Simulation summary

| Compound | Symmetry | Case | Theory | Remark | d(Co–Al) of the most stretched bond at compressive strain ε<sub>c</sub> = 18% [Å] | d(Co–Al) of the most stretched bond at compressive strain ε<sub>c</sub> = 20% [Å] | d(Co–Al) of the most stretched bond at compressive strain ε<sub>c</sub> = 22% [Å] | d(Co–Al) of the most stretched bond at compressive strain ε<sub>c</sub> = 24% [Å] | d(Co–Al) of the most stretched bond at compressive strain ε<sub>c</sub> = 26% [Å] | d(Co–Al) of the most stretched bond at compressive strain ε<sub>c</sub> = 28% [Å] |
|---|---|---|---|---|---|---|---|---|---|---|
| cobalt monoaluminide | Pm-3m | compression ∥ [111], all other σ<sub>ij</sub> = 0 | r2SCAN | past the first instability in r2SCAN | 2.473 | 2.480 | 2.486 | 2.496 | 2.509 | 2.522 |